NaCl-type AlN with Sc substituting 45.8% of the cations (stress-free, one quasi-random Al26Sc22N48 cell) was studied in HSE06 on r²SCAN+rVV10 geometries (remark: the same calculation in r2SCAN+rVV10 missed its lab check), where its E − Ewz equals 27.6 meV per formula unit.

Within r2SCAN, AlN in the flat-layer P6_3/mmc-type hexagonal structure (planarity imposed), 4.17% of cation sites occupied by Cr (stress-free, one quasi-random Al46Cr2N48 cell) (remark: not checked against measurements) is found to have an E − Ewz of 190.3 meV per formula unit.

Within PBEsol, calcium and zirconium co-doped AlN, hexagonal BN-like polymorph with planarity enforced, 16.7% and 16.7% of cation sites respectively (stress-free, one quasi-random Al32Ca8Zr8N48 cell) (remark: not checked against measurements) is found to have an E − Ewz of 120.6 meV per formula unit.

cubic rocksalt (B1) AlN with magnesium and tantalum substituting 16.7% and 8.33% of the cations, respectively (stress-free, one quasi-random Al36Mg8Ta4N48 cell) was studied in r²SCAN+rVV10 (remark: this method missed its lab check), where its E − Ewz equals 183.2 meV per formula unit.

Al0.75Sc0.25N in the flat-layer P6_3/mmc-type hexagonal structure (planarity imposed), 50% of cation sites occupied by Ga (stress-free, one quasi-random Ga24Sc12Al12N48 cell) was studied in r²SCAN+rVV10 (remark: not checked against measurements), where its E − Ewz equals 235.4 meV per formula unit.

Within LDA, layered hexagonal (held flat) GaN with Mg on 4.17% of the cation sites and Nb on 2.08% of the cation sites (stress-free, one quasi-random Ga45Mg2NbN48 cell) (remark: not checked against measurements) is found to have an E − Ewz of 425.3 meV per formula unit.

Within LDA, layered hexagonal (held flat) AlN with Er on 41.7% of the cation sites (stress-free, one quasi-random Al28Er20N48 cell) (remark: not checked against measurements) is found to have an E − Ewz of 121.4 meV per formula unit.

NaCl-type AlN with Yb substituting 25% of the cations (stress-free, one quasi-random Al36Yb12N48 cell) was studied in r²SCAN+rVV10 (remark: this method missed its lab check), where its E − Ewz equals 306.1 meV per formula unit.

zinc blende GaN with In on 41.7% of the cation sites (stress-free, one quasi-random Ga28In20N48 cell) was studied in r2SCAN (remark: not checked against measurements), where its E − Ewz equals 8.0 meV per formula unit.

Within HSE06 on r²SCAN+rVV10 geometries, zinc blende AlN with Zn on 16.7% of the cation sites and Ti on 16.7% of the cation sites (stress-free, one quasi-random Al32Zn8Ti8N48 cell) (remark: not checked against measurements) is found to have an E − Ewz of 27.4 meV per formula unit.

NaCl-type AlN with In substituting 25% of the cations (stress-free, one quasi-random Al36In12N48 cell) was studied in r²SCAN+rVV10 (remark: this method missed its lab check), where its E − Ewz equals 518.2 meV per formula unit.

Al0.75Sc0.25N in the flat-layer P6_3/mmc-type hexagonal structure (planarity imposed), 2.08% of cation sites occupied by Lu (stress-free, one quasi-random Al35Sc12LuN48 cell) was studied in HSE06 on r²SCAN+rVV10 geometries (remark: not checked against measurements), where its E − Ewz equals 111.7 meV per formula unit.

magnesium and silicon co-doped AlN, hexagonal BN-like polymorph with planarity enforced, 8.33% and 8.33% of cation sites respectively (stress-free, one quasi-random Al40Mg4Si4N48 cell) was studied in r2SCAN (remark: not checked against measurements), where its E − Ewz equals 222.0 meV per formula unit.

zinc blende ZnO (stress-free) was studied in r2SCAN (remark: not checked against measurements), where its E − Ewz equals 18.0 meV per formula unit.

zinc blende Ga0.75Sc0.25N with B on 4.17% of the cation sites (stress-free, one quasi-random Ga34Sc12B2N48 cell) was studied in LDA (remark: not checked against measurements), where its E − Ewz equals 39.2 meV per formula unit.

Within PBEsol, zinc blende GaN with compensating vacancies on 2.08% of the cation sites and compensating vacancies on 2.08% of the N sites (stress-free, Ga47N47 cell) (remark: not checked against measurements; a structure wasn't relaxed in its final electronic state; sensitive to the k-mesh or electronic state) is found to have an E − Ewz of 17.2 meV per formula unit.

Within r²SCAN+rVV10, zincblende AlN with 4.17% of the cations replaced by Be and 4.17% of the anions by O (stress-free, one quasi-random Al46Be2N46O2 cell) (remark: not checked against measurements) is found to have an E − Ewz of 48.1 meV per formula unit.

Within HSE06 on r²SCAN+rVV10 geometries, NaCl-type GaN with In substituting 33.3% of the cations (stress-free, one quasi-random Ga32In16N48 cell) (remark: the same calculation in r2SCAN+rVV10 missed its lab check) is found to have an E − Ewz of 803.5 meV per formula unit.

layered hexagonal (held flat) AlN with Zn on 8.33% of the cation sites and O on 8.33% of the anion sites (stress-free, one quasi-random Al44Zn4N44O4 cell) was studied in PBEsol (remark: not checked against measurements), where its E − Ewz equals 193.9 meV per formula unit.

rock salt AlN with Ca on 8.33% of the cation sites and V on 4.17% of the cation sites (stress-free, one quasi-random Al42Ca4V2N48 cell) was studied in LDA (remark: the same calculation in r2SCAN+rVV10 missed its lab check), where its E − Ewz equals 220.5 meV per formula unit.

zinc blende AlN doped with 50% Cr on the cation sites (stress-free, one quasi-random Al24Cr24N48 cell) was studied in LDA (remark: not checked against measurements; a structure wasn't relaxed in its final electronic state; an electronic state is unsure; a structure has almost no gap, so the k-mesh may be too coarse; sensitive to the k-mesh or electronic state), where its E − Ewz equals -46.5 meV per formula unit.

AlN in the flat-layer P6_3/mmc-type hexagonal structure (planarity imposed), 8.33% of cation sites occupied by Lu (stress-free, one quasi-random Al44Lu4N48 cell) was studied in r²SCAN+rVV10 (remark: not checked against measurements), where its E − Ewz equals 201.5 meV per formula unit.

rs-Al0.75Sc0.25N doped with 12.5% O (anion-site basis) and containing 4.17% compensating cation vacancies (cation-site basis) (stress-free, one quasi-random Al34Sc12N42O6 cell) was studied in PBEsol (remark: the same calculation in r2SCAN+rVV10 missed its lab check), where its E − Ewz equals 60.1 meV per formula unit.

Within LDA, cubic rocksalt (B1) AlN with zinc and zirconium substituting 4.17% and 4.17% of the cations, respectively (stress-free, one quasi-random Al44Zn2Zr2N48 cell) (remark: the same calculation in r2SCAN+rVV10 missed its lab check) is found to have an E − Ewz of 211.1 meV per formula unit.